Simulation summary

Formula, Space group, Theory, Result, measured
NaCl-type zirconium monosulfide, -, r2SCAN meta-GGA, mass density 5.74 g/cm3; energy relative to competing phases 298 meV/atom; E_coh 5.88 eV atom⁻¹; total DOS at the Fermi energy 0.66 per eV per atom, -
lanthanum manganese boride LaMn2B6, Immm, DFT (PBE), mass density 6.11 g/cm3; energy relative to competing phases 6 meV/atom; E_coh 6.03 eV atom⁻¹; total DOS at the Fermi energy 0.47 per eV per atom, -
ordered Na1.75Li0.25O, P-43m, r2SCAN meta-GGA, mass density 2.43 g/cm3; energy relative to competing phases 44 meV/atom; E_coh 3.10 eV atom⁻¹, -
PdSeS, P2_12_12_1, r2SCAN+rVV10, mass density 5.86 g/cm3; energy relative to competing phases 17 meV/atom; E_coh 3.73 eV atom⁻¹, -
α-manganese telluride, -, HSE06 hybrid DFT, mass density 6.05 g/cm3, "density 6 g/cm³ (hexagonal, 298 K)"
potassium mercury antimonide KHgSb, P6_3/mmc, r2SCAN+rVV10, mass density 5.99 g/cm3; energy relative to competing phases -53 meV/atom; E_coh 1.93 eV atom⁻¹; total DOS at the Fermi energy 0.03 per eV per atom, -
Hf2BCl2, P6_3/mmc, r2SCAN+rVV10, mass density 7.62 g/cm3; energy relative to competing phases 329 meV/atom; E_coh 5.75 eV atom⁻¹; total DOS at the Fermi energy 0.35 per eV per atom, -
selenium disulfide (SeS2), P-3m1, r2SCAN+D4, mass density 3.72 g/cm3; energy relative to competing phases 324 meV/atom, -